rhombohedral Sr<sub>3</sub>ZnPtO<sub>6</sub> in R-3c, #167, Ga incorporated on the Zn sublattice, 1 in every 4 substituted
functional: r²SCAN
total spin magnetic moment of the cell: 1 Bohr magnetons
largest single-site spin moment (m<sub>max</sub>): 0.280 Bohr magnetons

anorpiment (As<sub>2</sub>S<sub>3</sub>), Sb incorporated on the S sublattice (site 5 of 6), 1 in every 24 substituted
functional: rVV10
total spin magnetic moment of the cell: 1 Bohr magnetons
largest single-site spin moment (m<sub>max</sub>): 0.344 Bohr magnetons

hexagonal Bi<sub>2</sub>Si<sub>3</sub>O<sub>9</sub> in P6<sub>3</sub>/m, #176, Co incorporated on the Bi sublattice, 1 in every 4 substituted
functional: SCAN+rVV10
total spin magnetic moment of the cell: 4.001 Bohr magnetons
largest single-site spin moment (m<sub>max</sub>): 3.007 Bohr magnetons

BaZnCl4 in Pbcn, neutral Cl interstitial, 24-atom cell
functional: PBEsol
total spin magnetic moment of the cell: 1 Bohr magnetons
largest single-site spin moment (m<sub>max</sub>): 0.510 Bohr magnetons